crystal & case & theory & remark & result \\
\hline
amorphous GaZnO_x (Ga/Zn = 5/1) & O atom (bonded to 3 Ga; 2.46 Å from the defect) at an O vacancy holding two H (charge 0; as two H on metals; the missing O was bonded to 3 Ga; nearest metals Ga at 1.7 Å, Ga at 1.9 Å, Ga at 2.3 Å, Ga at 3.3 Å and Ga at 3.4 Å) & r²SCAN & such values missed their lab check; a learned potential made the glass & ¹⁷O quadrupole coupling constant (C_Q) 3.50 MHz; quadrupole asymmetry parameter η 0.52 \\
amorphous In-Ga-Zn oxide (In:Ga:Zn = 3:1:1) & O atom (bonded to 2 In, 1 Ga and 1 Zn at 1.98 to 2.23 Å), defect-free, quenched sample 7 & r²SCAN & such values missed their lab check; a learned potential made the glass & ¹⁷O quadrupole coupling constant (C_Q) -3.53 MHz; quadrupole asymmetry parameter η 0.64 \\
amorphous InGaO_x (In/Ga = 3/1) & O atom (bonded to 4 In; 3.13 Å from the defect) at an O vacancy holding one H (charge +1; as H on metal; the missing O was bonded to 3 In and 1 Ga; nearest metals In at 2.0 Å, In at 2.4 Å, Ga at 2.5 Å, In at 2.6 Å and In at 2.8 Å) & LAK on r2SCAN geometries & such values missed their lab check; a learned potential made the glass; includes a lasting rearrangement of the glass; the sign means little, as η is near 1 & ¹⁷O quadrupole coupling constant (C_Q) -1.85 MHz \\
non-crystalline Ga₂O₃ & O atom (bonded to 3 Ga; 3.88 Å from the defect) at an O vacancy holding two H (charge +2; as one H on metal and a hydroxyl; the missing O was bonded to 3 Ga; nearest metals Ga at 1.7 Å, Ga at 2.1 Å, Ga at 2.9 Å, Ga at 3.3 Å and Ga at 3.4 Å) & LAK on r2SCAN geometries & such values missed their lab check; a learned potential made the glass & ¹⁷O quadrupole coupling constant (C_Q) 5.10 MHz \\
amorphous In-Ga-Zn-O (In:Ga:Zn = 2:3:1) & O atom (bonded to 2 In, 1 Ga and 1 Zn at 2.02 to 2.21 Å), defect-free, quenched sample 3 & r²SCAN & such values missed their lab check; a learned potential made the glass & ¹⁷O quadrupole coupling constant (C_Q) -2.09 MHz; quadrupole asymmetry parameter η 0.26 \\
amorphous In-Ga-Zn-O (In:Ga:Zn = 5:1:6) & O atom (bonded to 3 In and 1 Zn; 2.38 Å from the defect) at interstitial H (charge -1; as a hydroxyl; nearest metals Zn at 2.3 Å, In at 2.5 Å, Ga at 2.8 Å, In at 3.0 Å and Zn at 3.2 Å) & LAK on r2SCAN geometries & such values missed their lab check; a learned potential made the glass; it may ionize in a larger cell; metals trap two of the electrons, and in HSE06 such forms are almost never as stable as charge +1; includes a lasting rearrangement of the glass & ¹⁷O quadrupole coupling constant (C_Q) 1.90 MHz \\
amorphous In-Ga-Zn-O (In:Ga:Zn = 10:1:1) & O atom (bonded to 3 In; 3.18 Å from the defect) at an O vacancy (charge +2; the missing O was bonded to 4 In; nearest metals In at 2.2 Å, In at 2.4 Å, In at 2.7 Å, In at 2.8 Å and In at 3.5 Å) & LAK on r2SCAN geometries & such values missed their lab check; a learned potential made the glass & ¹⁷O quadrupole coupling constant (C_Q) 4.66 MHz \\
amorphous In-Ga-Zn oxide (In:Ga:Zn = 1:4:1) & O atom (bonded to 3 Ga at 1.86 to 1.88 Å), defect-free, quenched sample 6 & r²SCAN & such values missed their lab check; a learned potential made the glass & ¹⁷O quadrupole coupling constant (C_Q) 6.44 MHz; quadrupole asymmetry parameter η 0.06 \\
amorphous In-Ga-Zn-O (In:Ga:Zn = 2:1:3) & O atom (bonded to 1 In and 3 Zn; 2.47 Å from the defect) at an O vacancy holding one H (charge +1; as H on metal; the missing O was bonded to 1 Ga and 2 Zn; nearest metals Ga at 1.8 Å, Zn at 1.9 Å, Zn at 2.1 Å, Zn at 2.9 Å and Ga at 3.3 Å) & r²SCAN & such values missed their lab check; a learned potential made the glass & ¹⁷O quadrupole coupling constant (C_Q) 1.63 MHz; quadrupole asymmetry parameter η 0.89 \\
amorphous In-Ga-Zn-O (In:Ga:Zn = 1:1:2) & O atom (bonded to 2 Ga and 1 Zn; 3.95 Å from the defect) at an O vacancy holding one H (charge +1; as H on metal; the missing O was bonded to 1 In, 1 Ga and 2 Zn; nearest metals Ga at 1.8 Å, Zn at 2.2 Å, In at 2.5 Å, Zn at 2.9 Å and Ga at 3.2 Å) & r²SCAN & such values missed their lab check; a learned potential made the glass & ¹⁷O quadrupole coupling constant (C_Q) 3.87 MHz; quadrupole asymmetry parameter η 0.25 \\
amorphous Ga-Zn oxide (Ga:Zn = 1:1) & O atom (bonded to 3 Ga at 1.82 to 1.86 Å), defect-free, quenched sample 7 & HSE06 on r2SCAN geometries & such values missed their lab check; a learned potential made the glass & ¹⁷O quadrupole coupling constant (C_Q) 5.62 MHz \\
amorphous InGaO_x (In/Ga = 1/2) & O atom (bonded to 3 Ga; to 1 In and 2 Ga without the defect; 3.91 Å from the defect) at an O vacancy holding one H (charge -1; as H on metal; the missing O was bonded to 3 In and 1 Ga; nearest metals Ga at 1.8 Å, In at 2.2 Å, In at 2.4 Å, In at 2.7 Å and Ga at 2.8 Å) & r²SCAN & such values missed their lab check; a learned potential made the glass; metals trap two of the electrons, and in HSE06 such forms are almost never as stable as charge +1; includes a lasting rearrangement of the glass & ¹⁷O quadrupole coupling constant (C_Q) 5.67 MHz; quadrupole asymmetry parameter η 0.45 \\
amorphous InZnO_x (In/Zn = 1/2) & O atom (bonded to 1 In and 3 Zn; 2.62 Å from the defect) at an O vacancy (charge 0; the missing O was bonded to 1 In and 3 Zn; nearest metals Zn at 1.5 Å, Zn at 1.7 Å, Zn at 1.8 Å, In at 2.8 Å and In at 2.9 Å) & HSE06 on r2SCAN geometries & such values missed their lab check; a learned potential made the glass & ¹⁷O quadrupole coupling constant (C_Q) 3.32 MHz \\
amorphous GaZnO_x (Ga/Zn = 2/1) & O atom (bonded to 2 Ga and 1 Zn at 1.81 to 2.06 Å), defect-free, quenched sample 8 & HSE06 on r2SCAN geometries & such values missed their lab check; a learned potential made the glass & ¹⁷O quadrupole coupling constant (C_Q) 5.18 MHz \\
amorphous InGaO_x (In/Ga = 1/5) & O atom (bonded to 1 In and 2 Ga; 2.73 Å from the defect) at an O vacancy holding one H (charge -1; as H on metal; the missing O was bonded to 3 Ga; nearest metals Ga at 1.8 Å, Ga at 1.8 Å, Ga at 2.0 Å, Ga at 3.3 Å and Ga at 3.6 Å) & HSE06 on r2SCAN geometries & such values missed their lab check; a learned potential made the glass; metals trap two of the electrons, and in HSE06 such forms are almost never as stable as charge +1 & ¹⁷O quadrupole coupling constant (C_Q) 4.89 MHz \\
amorphous Ga-Zn oxide (Ga:Zn = 1:2) & O atom (bonded to 4 Zn; 2.86 Å from the defect) at an O vacancy (charge +2; the missing O was bonded to 1 Ga and 2 Zn; nearest metals Zn at 2.0 Å, Ga at 2.0 Å, Zn at 2.2 Å, Ga at 3.2 Å and Zn at 3.2 Å) & LAK on r2SCAN geometries & such values missed their lab check; a learned potential made the glass; includes a lasting rearrangement of the glass & ¹⁷O quadrupole coupling constant (C_Q) 1.18 MHz \\
amorphous InZnO_x (In/Zn = 2/1) & O atom (bonded to 3 In and 1 Zn; 3.81 Å from the defect) at interstitial H (charge -1; as a hydroxyl; nearest metals In at 2.4 Å, In at 2.7 Å, In at 2.7 Å, In at 3.3 Å and In at 3.4 Å) & HSE06 on r2SCAN geometries & such values missed their lab check; a learned potential made the glass; it may ionize in a larger cell; metals trap two of the electrons, and in HSE06 such forms are almost never as stable as charge +1 & ¹⁷O quadrupole coupling constant (C_Q) -2.26 MHz \\
amorphous In-Ga-Zn-O (In:Ga:Zn = 3:2:1) & O atom (bonded to 2 In and 2 Ga; 3.27 Å from the defect) at interstitial H (charge -1; as a hydroxyl; nearest metals Ga at 2.3 Å, Zn at 2.6 Å, In at 2.7 Å, Ga at 2.7 Å and Ga at 3.0 Å) & LAK on r2SCAN geometries & such values missed their lab check; a learned potential made the glass; it may ionize in a larger cell; metals trap two of the electrons, and in HSE06 such forms are almost never as stable as charge +1 & ¹⁷O quadrupole coupling constant (C_Q) 2.72 MHz \\
amorphous In-Ga oxide (In:Ga = 2:1) & O atom (bonded to 2 In and 2 Ga; 3.93 Å from the defect) at interstitial H (charge -1; as a hydroxyl; nearest metals Ga at 2.3 Å, Ga at 2.4 Å, In at 2.6 Å, In at 2.8 Å and Ga at 3.0 Å) & r²SCAN & such values missed their lab check; a learned potential made the glass; it may ionize in a larger cell; metals trap two of the electrons, and in HSE06 such forms are almost never as stable as charge +1; includes a lasting rearrangement of the glass; the sign means little, as η is near 1 & ¹⁷O quadrupole coupling constant (C_Q) 1.88 MHz; quadrupole asymmetry parameter η 0.96 \\
amorphous InGaO_x (In/Ga = 1/1) & O atom (bonded to 2 In and 1 Ga; 3.83 Å from the defect) at interstitial H (charge -1; as H on metal; nearest metals Ga at 1.8 Å, In at 1.9 Å, In at 3.0 Å, In at 3.6 Å and In at 3.7 Å) & HSE06 on r2SCAN geometries & such values missed their lab check; a learned potential made the glass; usually not the lowest form at this charge; includes a lasting rearrangement of the glass & ¹⁷O quadrupole coupling constant (C_Q) -2.67 MHz \\
amorphous InZnO_x (In/Zn = 1/1) & O atom (bonded to 2 In and 2 Zn; 2.97 Å from the defect) at an O vacancy holding one H (charge +1; as H on metal; the missing O was bonded to 2 In and 2 Zn; nearest metals Zn at 1.9 Å, In at 2.1 Å, In at 2.2 Å, Zn at 2.3 Å and Zn at 3.0 Å) & HSE06 on r2SCAN geometries & such values missed their lab check; a learned potential made the glass & ¹⁷O quadrupole coupling constant (C_Q) -1.89 MHz \\
amorphous GaZnO_x (Ga/Zn = 1/5) & O atom (bonded to 4 Zn; 3.61 Å from the defect) at an O vacancy with one H 2.5 Å away (charge -1; as H on metal; the missing O was bonded to 1 Ga and 3 Zn; the metals nearest to the vacant site are Ga at 1.6 Å, Zn at 1.6 Å, Zn at 1.7 Å, Zn at 2.5 Å and Ga at 3.2 Å) & LAK on r2SCAN geometries & such values missed their lab check; a learned potential made the glass; metals trap two of the electrons, and in HSE06 such forms are almost never as stable as charge +1 & ¹⁷O quadrupole coupling constant (C_Q) 2.21 MHz \\
amorphous In-Ga-Zn oxide (In:Ga:Zn = 1:1:4) & O atom (bonded to 1 In, 1 Ga and 2 Zn; to 1 In, 1 Ga and 1 Zn without the defect; 2.86 Å from the defect) at interstitial H (charge -1; as H on metal; nearest metals In at 1.8 Å, In at 2.1 Å, Zn at 2.2 Å, Zn at 2.4 Å and Zn at 3.2 Å) & HSE06 on r2SCAN geometries & such values missed their lab check; a learned potential made the glass; usually not the lowest form at this charge; the sign means little, as η is near 1 & ¹⁷O quadrupole coupling constant (C_Q) -3.53 MHz \\
amorphous In-Ga-Zn-O (In:Ga:Zn = 1:3:2) & O atom (bonded to 1 In and 3 Zn; 2.81 Å from the defect) at an O vacancy with one H 2.6 Å away (charge -1; as H on metal; the missing O was bonded to 1 Ga and 3 Zn; the metals nearest to the vacant site are Ga at 1.5 Å, Zn at 1.7 Å, Zn at 1.8 Å, Zn at 3.0 Å and Ga at 3.3 Å) & HSE06 on r2SCAN geometries & such values missed their lab check; a learned potential made the glass; metals trap two of the electrons, and in HSE06 such forms are almost never as stable as charge +1 & ¹⁷O quadrupole coupling constant (C_Q) 3.14 MHz \\